Simulation summary

PET-OMat-S (machine-learned potential) gives Mo3CrN4 [P-6m2] (ordered P3m1 structure with 6% unlike-atom pairs) a bulk modulus K of 306 GPa.
LAK predicts that BaMoO3 [C2/m] (on the lattice of BaBiO3) (remark: doubtful) has a theoretical energy gap of 0.00 eV.
PBE gives InGa2Al3Sb6 [P31m] (-1.2% uniaxial strain along [0001]) an average strain perpendicular to the loading direction of 0.225 %.
PBE predicts that InGa3Al2P6 [Cm] has a hole effective mass m_h* harmonically averaged over directions of 0.247 mₑ.
r2SCAN predicts that Ti3Mo3Al2C4 [P3m1] (under 2.5 GPa) has a volumetric strain of -1.194 %.
PET-OMat-S (machine-learned potential) predicts that W [P63/mmc] (remark: doubtful: the cell is unstable against strain in DFT) has an elastic stiffness coefficient c11 of -284.1 GPa, an elastic stiffness coefficient c12 of 979.9 GPa, an elastic stiffness coefficient c13 of 160.7 GPa, an elastic stiffness coefficient c33 of 426.8 GPa and an elastic stiffness coefficient c44 of -18.27 GPa.
PET-OMat-S (machine-learned potential) predicts that ZrTi2N3 [Fmmm] has a V/N of 10.6 A^3/atom.
r²SCAN+rVV10 predicts that YScInN3 [Imm2] (+1.8% shear deformation between [001] and [100]) has a m_e* of 0.42 mₑ.